DFT results

the reaction CO* → C* + O* on Si-terminated CoSi2(111) precovered with 16.1 Si per nm² (surface cell area 1.12 nm²) was studied in harmonic transition-state theory on rev-vdW-DF2 (remark: this method missed its lab check on clean surfaces' barriers), where its log10(k1/s⁻¹), forward step, T = 200 °C equals -5.0, its log10(k1/s⁻¹), forward step, T = 300 °C equals -2.2, its log10(k1/s⁻¹), forward step, T = 400 °C equals -0.1 and its log10 of the reactive sticking coefficient at 300 °C equals -16.2. Within harmonic transition-state theory on rev-vdW-DF2, the reaction Ta(N(CH3)2)2* + H* → Ta(N(CH3)2)* + HN(CH3)2* on N-terminated ε-TaN(10-11) (remark: this method missed its lab check on barriers; the saddle is only one stage's, and another may be higher; DFT didn't follow the whole path) is found to have a log10 of the forward reaction rate per site in s⁻¹ at unit coverages and 200 °C of -9.1, a log10 of the forward reaction rate per site in s⁻¹ at unit coverages and 300 °C of -5.3, a log10 of the forward reaction rate per site in s⁻¹ at unit coverages and 400 °C of -2.6 and a log₁₀(k_−1/s⁻¹), reverse step, per site with θ = 1 for each reacting adsorbate, T = 300 °C of 4.0. the reaction AlCl3* → AlCl2* + Cl* on Al/Ni-terminated NiAl(110) precovered with 7.5 Cl per nm² (surface cell area 0.94 nm²) was studied in harmonic transition-state theory on r2SCAN+rVV10//rev-vdW-DF2 (remark: the same calculation in rev-vdW-DF2 missed its lab check on clean surfaces' barriers; the layer rearranges into a higher form than its reference, and a lower one may exist; an adsorbed state may be short-lived; the barrier may be too high, as the path starts above the reactants' lowest state; the saddle has no imaginary mode on a rigid slab; may be too fast, as any rise to the separated fragments isn't counted), where its log10(k1/s⁻¹), forward step, T = 200 °C equals 3.5, its log10(k1/s⁻¹), forward step, T = 300 °C equals 5.0 and its log10(k1/s⁻¹), forward step, T = 400 °C equals 6.1. Within harmonic transition-state theory on r2SCAN+rVV10//rev-vdW-DF2, Co(NO)(ads) → Co(ads) + NO(ads) on Co(0001) (remark: the same calculation in rev-vdW-DF2 missed its lab check on barriers; a ligand is bound by another atom than usual) is found to have a log10(k1/s⁻¹), forward step, T = 200 °C of 11.9, a log10(k1/s⁻¹), forward step, T = 300 °C of 12.1 and a log10(k1/s⁻¹), forward step, T = 400 °C of 12.3. Within harmonic transition-state theory on RPBE//rev-vdW-DF2, scission of chemisorbed SiHOH into adsorbed SiOH and adsorbed H on CsCl-type RuSi(110) with Ru/Si termination is found to have a log10(k1/s⁻¹), forward step, T = 200 °C of 6.8, a log10(k1/s⁻¹), forward step, T = 300 °C of 7.9, a log10(k1/s⁻¹), forward step, T = 400 °C of 8.7 and a log₁₀(k_−1/s⁻¹), reverse step, per site with θ = 1 for each reacting adsorbate, T = 300 °C of 7.0. Within harmonic transition-state theory on rev-vdW-DF2, the reaction Rh(CH3C(O)CHC(CH2)O)* → Rh* + CH3C(O)CHC(CH2)O* on Rh(111) (remark: this method missed its lab check on barriers) is found to have a log10(k1/s⁻¹), forward step, T = 200 °C of 5.3, a log10(k1/s⁻¹), forward step, T = 300 °C of 6.6, a log10(k1/s⁻¹), forward step, T = 400 °C of 7.6 and a log₁₀(k_−1/s⁻¹), reverse step, per site with θ = 1 for each reacting adsorbate, T = 300 °C of 9.9. Within harmonic transition-state theory on r2SCAN+rVV10//rev-vdW-DF2, the reaction MoO2NCl* → MoO2Cl* + N* on Mo/N-terminated β-Mo2N(001) (remark: the same calculation in rev-vdW-DF2 missed its lab check on barriers) is found to have a log10(k1/s⁻¹), forward step, T = 200 °C of 3.3, a log10(k1/s⁻¹), forward step, T = 300 °C of 5.0, a log10(k1/s⁻¹), forward step, T = 400 °C of 6.3 and a log₁₀(k_−1/s⁻¹), reverse step, per site with θ = 1 for each reacting adsorbate, T = 300 °C of 3.3. Within harmonic transition-state theory on r2SCAN+rVV10//rev-vdW-DF2, the dissociation step *SiHCH₃ → *CH₃ + *SiH on the (110) facet of W (remark: the same calculation in rev-vdW-DF2 missed its lab check on barriers) is found to have a log10(k1/s⁻¹), forward step, T = 200 °C of -0.2, a log10(k1/s⁻¹), forward step, T = 300 °C of 2.0, a log10(k1/s⁻¹), forward step, T = 400 °C of 3.5 and a log₁₀(k_−1/s⁻¹), reverse step, per site with θ = 1 for each reacting adsorbate, T = 300 °C of 1.1. CHC_ads → C2_ads + H_ads on silicon-terminated tetragonal MoSi₂(112) was studied in harmonic transition-state theory on r2SCAN+rVV10//rev-vdW-DF2 (remark: the same calculation in rev-vdW-DF2 missed its lab check on barriers), where its log10(k1/s⁻¹), forward step, T = 200 °C equals -9.3, its log10(k1/s⁻¹), forward step, T = 300 °C equals -5.3, its log10(k1/s⁻¹), forward step, T = 400 °C equals -2.5 and its log₁₀(k_−1/s⁻¹), reverse step, per site with θ = 1 for each reacting adsorbate, T = 300 °C equals 3.1. Within harmonic transition-state theory on r2SCAN+rVV10//rev-vdW-DF2, HN(CH₃)₂* → N(CH₃)₂* + H* on the Al-terminated Al₃Ti(110) surface (remark: the same calculation in rev-vdW-DF2 missed its lab check on barriers) is found to have a log10(k1/s⁻¹), forward step, T = 200 °C of 2.0, a log10(k1/s⁻¹), forward step, T = 300 °C of 4.0, a log10(k1/s⁻¹), forward step, T = 400 °C of 5.4, a log₁₀(k_−1/s⁻¹), reverse step, per site with θ = 1 for each reacting adsorbate, T = 300 °C of 2.3 and a log10 of the reactive sticking coefficient at 300 °C of -2.7. AlO* + * → Al* + O* on Mo(110), with * a surface site was studied in harmonic transition-state theory on rev-vdW-DF2 (remark: this method missed its lab check on barriers; the saddle has no imaginary mode on a rigid slab), where its log10(k1/s⁻¹), forward step, T = 200 °C equals 10.8, its log10(k1/s⁻¹), forward step, T = 300 °C equals 11.1, its log10(k1/s⁻¹), forward step, T = 400 °C equals 11.4 and its log₁₀(k_−1/s⁻¹), reverse step, per site with θ = 1 for each reacting adsorbate, T = 300 °C equals 8.8. Within harmonic transition-state theory on RPBE//rev-vdW-DF2, the reaction Ru(C6H6)* + O* → Ru(cyclo[CCHCHCHCHCH])* + OH* on Ru(0001) is found to have a log10 of the forward reaction rate per site in s⁻¹ at unit coverages and 200 °C of -7.4, a log10 of the forward reaction rate per site in s⁻¹ at unit coverages and 300 °C of -3.9, a log10 of the forward reaction rate per site in s⁻¹ at unit coverages and 400 °C of -1.5 and a log₁₀(k_−1/s⁻¹), reverse step, per site with θ = 1 for each reacting adsorbate, T = 300 °C of 7.3.